Simulation summary

GaN, Cd at the Ga position adjacent to a N-site vacancy (CdGa–VN), net spin 1 μB at charge +1 and 0 μB at charge 0 / DFT (r2SCAN) (remark: one charge is never the lowest (negative U); such energies were too low in their lab check) / vertical emission energy if radiative (electron capture at charge +1) 1.59 eV / vertical photoionization energy (hole release from charge +1) 0.78 eV
monoclinic HfO2 [P21/c], As on Hf's site, net spin 1 μB at charge -2 and 0 μB at charge -3 / hybrid DFT (HSE06) (remark: one charge is never the lowest (negative U); the same atoms are lower as another defect; the host also self-traps holes; such energies were too low in their lab check) / vertical emission energy if radiative (hole capture at charge -3) 3.86 eV
Si, Ge on a lattice site adjacent to an interstitial H atom (Ge_Si–H_i), net spin 0 μB at charge +1 and 1 μB at charge 0 / DFT (r2SCAN) (remark: one charge is never the lowest (negative U); such energies were too low in their lab check) / vertical emission energy if radiative (electron capture at charge +1) 0.11 eV / vertical photoionization energy (electron release from charge 0) 0.17 eV / vertical emission energy if radiative (hole capture at charge 0) 0.61 eV / vertical photoionization energy (hole release from charge +1) 0.66 eV
4H-SiC [P63mc], B on Si's site next to a vacancy of Si, on the hexagonal site of Si and the hexagonal site of Si, net spin 1 μB at charge 0 and 0 μB at charge -1 / HISS (remark: the same atoms are lower as another defect; may be a broken-symmetry spin state; the spin is unsure; such values missed their lab check) / vertical emission energy if radiative (electron capture at charge 0) 1.58 eV / vertical photoionization energy (electron release from charge -1) 3.04 eV / vertical emission energy if radiative (hole capture at charge -1) 0.64 eV / vertical photoionization energy (hole release from charge 0) 2.10 eV